Computed values

Task: estimate the PBE0@PBE result for a Zr_Sn center (site 1 of 2) in a sheet of Sn3Se2S4 (substitution level 1/12).
Answer: ionization potential 7.47 eV

Q: What does PBE give for the Ti3Pb (0001) surface in No. 194 (slab thickness = 4.7 Å)?
A: The density of states within about 0.2 eV of the Fermi level is 1.959 states/eV per atom.

Q: What does PBE give for the ordered Mg0.5Cd0.5Se (11-20) surface in No. 156 (slab thickness = 4.3 Å)?
A: The mean distance to the nearest neighbour is 2.544 Å, the distance between the film's outermost nuclei is 2.639 Å and the shortest distance between two atoms is 2.521 Å.

Task: estimate the LDA result for tetradymite-type Sb2SeTe2 (remark: doubtful: it includes the strain energy of another functional's geometry).
Answer: energy of formation -0.18 eV per atom